We ran DFT (PBEsol) on Pt₂GeSi (P2₁/m) and found that its lattice constant a is 5.650 Å, its b is 3.637 Å, its c lattice constant is 6.035 Å, its mass density is 13.14 g/cm³, its average nearest-neighbor distance ⟨d_NN⟩ is 2.439 Å and its lattice angle β of the conventional cell is 90.30 degrees.
We ran DFT (PBE) on TiSiO₄ (titanium orthosilicate) (F4̄3m) (remark: doubtful) and found that its hole effective mass (harmonic mean over directions) is 1.675 m_0.
We ran DFT (LDA) on Na2ZnS2 (P21/c) and found that its ΔE_f is -1.12 eV atom⁻¹.
We ran PW91 on Cr₂PAs (P6̄m2) and found that its magnetic moment is 1.09 μ_B/atom.